InGa2NPAs (space group P1) / r²SCAN / density: 5.415 g/cm³ / mean distance to the nearest neighbour: 2.164 Å / lattice constant a: 6.479 Å / lattice constant b: 6.492 Å / lattice constant c: 6.609 Å / mean distance from Ga to its nearest neighbour: 2.041 Å
MgPb2SnTe2S2 (space group P2/m) / r²SCAN / density: 6.425 g/cm³ / mean distance to the nearest neighbour: 2.980 Å / lattice constant a: 7.524 Å / lattice constant b: 4.260 Å / lattice constant c: 7.552 Å / β of the conventional cell: 110.6 °
ZnAgSb (space group P4/nmm) / r²SCAN / density: 7.955 g/cm³ / mean distance to the nearest neighbour: 2.736 Å / lattice constant a: 4.379 Å / lattice constant c: 6.422 Å / mean distance from the Zn site to its 9 nearest neighbours: 2.931 Å
Be2AsP7 (space group P1) / PBEsol / density: 3.014 g/cm³ / mean distance to the nearest neighbour: 2.190 Å / lattice constant a: 4.659 Å / lattice constant b: 5.184 Å / lattice constant c: 7.506 Å / mean distance from the Be site to its 6 nearest neighbours: 2.547 Å
ScZr4Cd (space group Cmmm) / PBEsol / density: 6.634 g/cm³ / mean distance to the nearest neighbour: 3.040 Å / lattice constant a: 4.362 Å / lattice constant b: 14.16 Å / lattice constant c: 4.233 Å / mean distance from the Cd site to its 12 nearest neighbours: 3.156 Å
C15 TiCr2, biaxial ε∥ = +1.5%, (001) plane / r²SCAN / density: 6.268 g/cm³ / mean distance to the nearest neighbour: 2.540 Å / shortest distance from Cr to its first shell of neighbours: 2.411 Å / longest distance from Cr to its first shell of neighbours: 2.448 Å / strain normal to the (001) plane: -1.642 %
Zr2VCr (space group R-3m) / PBEsol / density: 6.866 g/cm³ / mean distance to the nearest neighbour: 2.800 Å / lattice constant a: 4.585 Å / lattice constant c: 22.75 Å / mean distance from the Cr site to its 8 nearest neighbours: 2.820 Å
Cu2In2SO3 (space group Cm) / r²SCAN (remark: doubtful: the cells may differ in a second way, such as a distortion that only some of them made, so their differences needn't come from the stated change) / density: 6.178 g/cm³ / mean distance to the nearest neighbour: 1.982 Å / mean distance from O to its nearest neighbour: 1.871 Å / mean distance from S to its nearest neighbour: 2.134 Å
Zr6InGa (space group Pm-3) / r²SCAN / density: 7.017 g/cm³ / mean distance to the nearest neighbour: 2.844 Å / lattice constant a: 5.574 Å / mean distance from the Ga site to its 12 nearest neighbours: 3.109 Å
InB2N2P (space group P3m1) / r2SCAN+D3(BJ) / density: 4.400 g/cm³ / mean distance to the nearest neighbour: 1.878 Å / lattice constant a: 2.695 Å / lattice constant c: 23.45 Å / mean distance from the In site to its first shell of neighbours: 2.390 Å
Ba2CaSiO5 (space group P-42m) / r²SCAN / density: 4.666 g/cm³ / mean distance to the nearest neighbour: 2.065 Å / lattice constant a: 5.431 Å / lattice constant c: 5.101 Å / mean distance from Ba to its 6 nearest neighbours: 2.660 Å / mean distance from Ca to its 6 nearest neighbours: 2.550 Å
TaNbRu4Co2 (space group I4/mmm) / r²SCAN / density: 12.13 g/cm³ / mean distance to the nearest neighbour: 2.679 Å / lattice constant a: 5.366 Å / lattice constant c: 7.567 Å / mean distance from the Co site to its 12 nearest neighbours: 2.681 Å